[PBEsol] BaHAt (P4/nmm), (100) slab, 7.1 Å slab: surface energy γ = 0.38 J m⁻²
[HSE06] Zr4C2SbS (P-6m2), (11-20) slab, 5.1 Å slab (remark: doubtful: it includes the strain energy of another functional's geometry): surface energy γ = 2.04 J m⁻²